Simulation summary

Task: estimate the HSE06 result for Si substituting for C close to the interface between SiO2 and 4H-SiC(11-20) (4-fold Si-coordinated site in 4H-SiC, 0.5 Å away from interface 1) (remark: one site in one model; a metastable level; includes a wider rearrangement of the stack; involves a charge that breaks a bond of the interface's own; this method missed its lab check; includes rebonding).
Answer: vertical transition level for charge +1 to 0 above the VBM of 4H-SiC 1.79 eV, reorganization energy in the final charge state, q = +1 → 0 0.97 eV, vertical transition level for charge 0 to +1 above the VBM of 4H-SiC 0.20 eV, reorganization energy in the final charge state, q = 0 → +1 0.62 eV and mass-weighted structural difference between the equilibrium geometries in charge states +1 and 0 15.3 amu^½ Å

Task: estimate the HSE06 result for a Si vacancy near the interface of Al2O3 on 4H-SiC(0001) (0.8 Å into the 4H-SiC from interface 1, the Si face, (0001), of 4H-SiC against Al2O3, at a site bonded to 3 C + 1 O) (remark: one site in one model; a metastable level; the defect moves or rebonds away from this site; includes a wider rearrangement of the stack; a broken-symmetry spin state; this method missed its lab check; includes rebonding).
Answer: vertical transition level for charge 0 to -1 above the VBM of 4H-SiC 3.45 eV, reorganization energy in the final charge state, q = 0 → -1 1.87 eV, vertical transition level for charge -1 to 0 above the VBM of 4H-SiC -0.04 eV, reorganization energy in the final charge state, q = -1 → 0 1.62 eV and mass-weighted structural difference between the equilibrium geometries in charge states 0 and -1 15.9 amu^½ Å